hexagonal Cs2 N2 S1 Zn3 in #191 | PBE+D3(BJ) | calculated band gap 0.3 eV
tetragonal Ge1 S2 Sn4 Te3 in #107 | rSCAN (remark: doubtful: the gap is so narrow that the bands may be crossed or inverted) | calculated band gap 0.1 eV
rhombohedral Ga1 O3 Y1 in #148, R-3 order with 71% unlike pairs | PBE0 | calculated band gap 6.5 eV
tetragonal B2 Cd1 Sb1 Sc6 in #123, +1.2% uniaxial strain along [001] | DFT-PBE | calculated band gap 0.0 eV